Crystal & Symmetry & System & Functional & Result \\
\hline
BaOsCoO$_6$ & P312 & - & HSE12 & calculated energy gap 2.1 eV \\
Au$_4$In$_3$Sn$_3$Sb$_2$ & Cm & neutral vacant gold site (Va$_\text{Au}$) (next to 5 In and 3 Sb), 36-atom simulation cell & PBEsol & average outward relaxation of the first-neighbor shell around the defect -0.149 Å; largest host-atom relaxation distance 0.208 Å \\
Y$_2$C$_3$N$_6$ & C2/m & - & PBEsol & ΔE$_f$ -0.8 eV atom⁻¹ \\
Ga4AlSb5 & I-4m2 & (100) surface, 6.5 Å film & HISS & ionisation energy 5.2 eV \\
Pd2Ni12Ge7 & P-6 & neutral Ni-on-Ge antisite (site 1 of 3), 42-atom cell & PBEsol & density of states within about 0.4 eV of the Fermi energy 0.661 states/eV per atom; spin polarization around the Fermi energy -8.74 %; cell spin magnetic moment 1.597 μ_B; maximum spin magnetic moment on a single atom 0.606 μ_B \\
ScAuCuGa(110) & F$\bar{4}$3m & t$_{film}$ = 6.7 Å & PBEsol & E$_{surf}$ 1.3 J/m² \\
NbFeGe(010) & Pnma & t$_{film}$ = 5.7 Å & r2SCAN+rVV10 & density of states within about 0.2 eV of the Fermi energy 0.752 states/eV per atom \\
MnRhAs(11$\bar{2}$0) & P6$_3$mc & t$_{film}$ = 6.0 Å & HSE06 & density of states within about 0.2 eV of the Fermi energy 0.382 states/eV per atom; spin polarization around the Fermi energy 10.46 %; maximum spin magnetic moment on a single atom 4.243 μ_B \\
Zr$_6$AlO & R$\bar{3}$ & - & HSE06 & density of states within about 0.2 eV of the Fermi energy 0.605 states/eV per atom \\
Au$_4$Al$_3$ & I4/mmm & - & r2SCAN+SOC & density of states within about 0.4 eV of the Fermi energy 0.176 states/eV per atom \\
Zr$_5$P$_2$S$_4$ & R$\bar{3}$m & - & rVV10 & density of states within about 0.4 eV of the Fermi energy 0.387 states/eV per atom \\
CsRh2As2 & I4/mmm & - & r2SCAN & lattice parameter a 4.018 Å; cell length c 14.90 Å; calculated density 6.748 g/cc; average nearest-neighbour interatomic distance 2.680 Å; smallest interatomic separation 2.426 Å \\